{"compound": "InCa2", "space_group": "Pnma", "system": "+2% biaxial strain in the (001) plane, other dimensions held", "method": "PET-MAD-S 1.6 (machine-learned potential)", "strain energy per atom [meV atom⁻¹]": 5.031, "direction-averaged in-plane stress σ_ip (positive for tension) [GPa]": 1.214}
{"compound": "GaAl4N2P3", "space_group": "I-4m2", "system": "+0.5% uniaxial strain along [001]", "method": "PET-OMAD-S (machine-learned potential)", "strain energy per atom [meV atom⁻¹]": 0.082, "uniaxial stress σ (positive in tension) [GPa]": 0.348}
{"compound": "BaZnPb2", "space_group": "I4/mmm", "system": "+0.5% uniaxial strain along [110]", "method": "MACE-MPA-0 (machine-learned potential)", "strain energy per atom [meV atom⁻¹]": 0.074, "uniaxial stress σ (positive in tension) [GPa]": 0.152}
{"compound": "RuOsZr8", "space_group": "P-1", "system": "-0.8% uniaxial strain along [001]", "method": "PET-OMat-S (machine-learned potential)", "strain energy per atom [meV atom⁻¹]": 0.602, "uniaxial stress σ (positive in tension) [GPa]": -1.182}
{"compound": "C", "space_group": "R-3m", "system": "+2.4% shear strain between [1-100] and [11-20]", "method": "rVV10", "remark": "doubtful: the cell may not be fully relaxed", "strain energy per atom [meV atom⁻¹]": 6.955, "shear stress component [GPa]": 10.21}
{"compound": "Hg3Zn3S4Se2", "space_group": "P3m1", "system": "+1.5% uniaxial strain along [11-20]", "method": "Stillinger-Weber (force field)", "strain energy per atom [meV atom⁻¹]": 1.243, "uniaxial stress σ (positive in tension) [GPa]": 1.161}
{"compound": "H-type La2Si2O7", "system": "-1.6% uniaxial strain along [010]", "method": "r2SCAN", "strain energy per atom [meV atom⁻¹]": 1.675, "uniaxial stress σ (positive in tension) [GPa]": -2.573}
{"compound": "Ti6C3S2", "space_group": "C2/m", "system": "-2% biaxial strain in the (100) plane", "method": "MACE-MPA-0 (machine-learned potential)", "strain energy per atom [meV atom⁻¹]": 9.272, "direction-averaged in-plane stress σ_ip (positive for tension) [GPa]": -5.902}
{"compound": "Cu4Ag3Pt", "space_group": "Pmm2", "system": "+1.5% biaxial strain in the (010) plane", "method": "SevenNet-0 (machine-learned potential)", "strain energy per atom [meV atom⁻¹]": 1.952, "direction-averaged in-plane stress σ_ip (positive for tension) [GPa]": 1.355}
{"compound": "CoPd3", "space_group": "P6_3/mmc", "system": "-0.75% biaxial strain in the (0001) plane", "method": "PBEsol", "strain energy per atom [meV atom⁻¹]": 1.699, "direction-averaged in-plane stress σ_ip (positive for tension) [GPa]": -2.760}
{"compound": "In2ZnGeO6", "space_group": "R3", "system": "-0.8% uniaxial strain along [0001]", "method": "MACE-MPA-0+D3(BJ) (machine-learned potential)", "strain energy per atom [meV atom⁻¹]": 0.381, "uniaxial stress σ (positive in tension) [GPa]": -1.338}
{"compound": "RuNiIr6", "space_group": "Cmmm", "system": "+2.4% biaxial strain in the (001) plane", "method": "r2SCAN", "strain energy per atom [meV atom⁻¹]": 33.74, "direction-averaged in-plane stress σ_ip (positive for tension) [GPa]": 15.77}
{"compound": "In5As3S3", "space_group": "Pmm2", "system": "+3.6% biaxial strain in the (010) plane", "method": "PBEsol", "strain energy per atom [meV atom⁻¹]": 16.00, "direction-averaged in-plane stress σ_ip (positive for tension) [GPa]": 2.558}
{"compound": "Ga3InTe2Se2", "space_group": "Cm", "system": "-3% uniaxial strain along [010]", "method": "rev-vdW-DF2", "strain energy per atom [meV atom⁻¹]": 5.406, "uniaxial stress σ (positive in tension) [GPa]": -1.994}
{"compound": "Y3Au2Ag3", "space_group": "P-62m", "system": "+2% uniaxial strain along [11-20]", "method": "SevenNet-l3i5 (machine-learned potential)", "strain energy per atom [meV atom⁻¹]": 1.697, "uniaxial stress σ (positive in tension) [GPa]": 1.158}
{"compound": "CuSrO2", "space_group": "Cmcm", "system": "-3.6% uniaxial strain along [001]", "method": "CHGNet 0.3.0 (machine-learned potential)", "strain energy per atom [meV atom⁻¹]": 7.706, "uniaxial stress σ (positive in tension) [GPa]": -4.996}
{"compound": "SnZnRb2Te4", "space_group": "I-42m", "system": "-1% uniaxial strain along [001]", "method": "SevenNet-l3i5 (machine-learned potential)", "strain energy per atom [meV atom⁻¹]": 0.420, "uniaxial stress σ (positive in tension) [GPa]": -0.361}
{"compound": "Y5LaAs6", "space_group": "C2/m", "system": "+1% biaxial strain in the (010) plane", "method": "PET-MAD-S 1.6 (machine-learned potential)", "strain energy per atom [meV atom⁻¹]": 2.462, "direction-averaged in-plane stress σ_ip (positive for tension) [GPa]": 1.485}
{"compound": "γ-Ti3O5", "system": "+3% shear strain between [010] and [100]", "method": "GFN1-xTB (tight binding)", "strain energy per atom [meV atom⁻¹]": 1.587, "shear stress component [GPa]": 1.826}
{"compound": "CaAg2SiS4", "space_group": "Pmn2_1", "system": "-1.5% biaxial strain in the (001) plane", "method": "SevenNet-0 (machine-learned potential)", "strain energy per atom [meV atom⁻¹]": 1.720, "direction-averaged in-plane stress σ_ip (positive for tension) [GPa]": -0.760}
{"compound": "rhombohedral AlBiO3", "system": "+1% biaxial strain in the (10-10) plane", "method": "r2SCAN", "strain energy per atom [meV atom⁻¹]": 1.473, "direction-averaged in-plane stress σ_ip (positive for tension) [GPa]": 2.438}
{"compound": "Zn2Be4Se5Te", "space_group": "P3m1", "system": "+1% biaxial strain in the (0001) plane", "method": "PET-OMAD-S (machine-learned potential)", "strain energy per atom [meV atom⁻¹]": 1.785, "direction-averaged in-plane stress σ_ip (positive for tension) [GPa]": 1.438}
{"compound": "marcasite FeS2", "space_group": "Pnnm", "system": "+1.2% uniaxial strain along [010]", "method": "PBEsol", "strain energy per atom [meV atom⁻¹]": 2.506, "uniaxial stress σ (positive in tension) [GPa]": 4.965}
{"compound": "Mo3Ti4", "space_group": "Cm", "system": "+2% biaxial strain in the (010) plane", "method": "EAM (force field)", "strain energy per atom [meV atom⁻¹]": 8.334, "direction-averaged in-plane stress σ_ip (positive for tension) [GPa]": 3.902}